{"formula": "clean (111) surface of aluminum", "case": "one impact of a neutral 25 eV Ar atom, normal incidence, aimed 0.1 Å from the topmost Al atom, impact parameters 0.10 Å to top-layer Al and 1.54 Å to Al lying 2.5 Å below the top, slab temperature 0 K, depth measured from the topmost host atom (negative above it)", "xc": "r²SCAN molecular dynamics", "remark": "one trajectory, not a mean", "kinetic energy of the projectile (at 1.2 fs) [eV]": 25.02, "kinetic energy of the projectile (at 7.1 fs) [eV]": 24.94, "kinetic energy of the projectile (at 13 fs) [eV]": 24.43, "kinetic energy of the projectile (at 19.1 fs) [eV]": 22.24, "kinetic energy of the projectile (at 26 fs) [eV]": 8.35, "kinetic energy of the projectile (at 27.5 fs) [eV]": 5.10}